Simulation summary

According to PBEsol, the band of the O-H stretch of weakly hydrogen-bonded OH bonded to Al and Mo (one mode per cell) at the reacting site after the step O-H* + MoO2Cl2 → O-MoO2Cl* + HCl on (10-10) surface of AlN with one OH group bonded to each outermost aluminum and one hydrogen atom to each outermost nitrogen (cell area 0.9 nm²) (remark: the product may have lower forms) has a d_avg of the bonds involved in the stretching mode of 0.981 angstrom.

According to rev-vdW-DF2, the band of the O-H stretch of weakly hydrogen-bonded OH bonded to Si (one mode per cell) at the reacting site before the step O-MoCl4* + H2S → O-MoCl3(SH)* + HCl (earlier: MoCl5 binds at O-H and loses Cl as HCl) on α-cristobalite SiO2(101) with 4.9 single silanols per nm² (1.6 nm² cell) has a d_avg of the bonds involved in the stretching mode of 0.981 angstrom.

At the r2SCAN+rVV10 level, the band of the O-H stretch of OH bonded to Ga and In (one mode per cell) at the reacting site after the step O-SiH2(NEt2)* + H2O → O-SiH2(OH)* + HNEt2 (earlier: SiH2(NEt2)2 binds at O-H and loses NEt2 as HNEt2) on amorphous InGaZnO4 with 6.9 OH per nm² (1.2 nm² cell) (remark: one small patch, and a learned potential made the glass; the product may have lower forms) shows a d_avg of the bonds involved in the stretching mode of 0.962 angstrom and a Cartesian interatomic force constant along the bond of 49.9 eV/Å².

According to PBEsol, the band of the symmetric C-H stretch of CH3 bonded to Si (3 modes per cell) at the reacting site after the step SiMe3(NMe2) → SiMe3* + NMe2* on W(110) with 0.5 ML O in threefold hollows, (2×1) (cell area 1.1 nm²) (remark: the product may have lower forms) has a d_avg of the bonds involved in the stretching mode of 1.104 angstrom.